Simulation summary

LAK ΔSCF on r²SCAN geometries run on In-Ga-O in the amorphous phase (In:Ga at. ratio 2:1), Ga atom (neighbours O at 1.82, 1.87, 1.95, 2.02 and 2.13 Å; nearest metal In at 3.03 Å), quenched sample no. 8, free of defects (remark: not checked against measurements; a learned potential made the glass) finished: core-level Ga 2p binding-energy shift (relative to its element's mean in the defect-free film) = -0.14 eV
PBEsol ΔSCF on HSE06 geometries run on pseudomorphic Al0.25Ga0.75N/GaN(0001), Ga atom (bonded to 3 N at 1.94 Å; 2.0 Å from the defect's centre; 1.0 Å into the Al0.25Ga0.75N from the interface at the N face (000-1) of GaN) at an N vacancy (charge +1; 1.6 Å into the Al0.25Ga0.75N from the interface at the N face (000-1) of GaN) in a stack (remark: atoms' shifts narrowly missed their lab check; one small model of the interface; the alloy is an ordered stand-in; includes this model's interface dipole) finished: core-level Ga 2p binding-energy shift (relative to the mean line inside the GaN without the defect) = 0.50 eV, initial-state part of the Ga 2p shift (relative to the mean line inside the GaN without the defect) = 0.88 eV, final-state (screening) part of the Ga 2p shift (relative to the mean line inside the GaN without the defect) = -0.38 eV
r²SCAN ΔSCF run on Ga2O3 in the amorphous phase, Ga atom (with a share of the trapped electrons; neighbours O at 1.90, 1.93 and 1.97 Å; nearest metal Ga at 2.50 Å; 1.87 Å from the defect) at an O vacancy holding one H (charge -1; as H on metal; the missing O was bonded to 3 Ga; nearest metals Ga at 1.7 Å, Ga at 1.9 Å, Ga at 2.1 Å, Ga at 3.1 Å and Ga at 3.3 Å) (remark: not checked against measurements; a learned potential made the glass; metals trap two of the electrons; includes a lasting rearrangement of the glass; without the cell's charged background, about 0.2 eV higher per unit of positive charge) finished: core-level Ga 2p binding-energy shift (relative to its element's mean in the defect-free film) = -0.24 eV
HSE06 ΔSCF on r²SCAN geometries run on amorphous oxide with a metal composition of In:Ga:Zn = 2:3:1, Ga atom (neighbours O at 1.84, 1.89 and 1.90 Å; H at 1.62 Å; nearest metal Ga at 3.01 Å; 1.62 Å from the defect) at an O vacancy holding two H (charge +2; as one H on metal and a hydroxyl; the missing O was bonded to 1 In, 2 Ga and 1 Zn; nearest metals Ga at 1.8 Å, Ga at 2.3 Å, In at 2.4 Å, Zn at 2.8 Å and Ga at 3.4 Å) (remark: not checked against measurements; a learned potential made the glass; without the cell's charged background, about 0.2 eV higher per unit of positive charge) finished: core-level Ga 2p binding-energy shift (relative to its element's mean in the defect-free film) = -0.06 eV
LAK ΔSCF on r²SCAN geometries run on In-Ga-O in the amorphous phase (In:Ga at. ratio 1:5), Ga atom (neighbours O at 1.84, 1.87 and 1.87 Å; H at 1.54 Å; nearest metal Ga at 3.13 Å; 1.54 Å from the defect) at an O vacancy holding two H (charge 0; as two H on metals; the missing O was bonded to 1 In and 2 Ga; nearest metals Ga at 2.0 Å, In at 2.0 Å, Ga at 2.4 Å, Ga at 3.0 Å and Ga at 3.2 Å) (remark: not checked against measurements; a learned potential made the glass) finished: core-level Ga 2p binding-energy shift (relative to its element's mean in the defect-free film) = 0.10 eV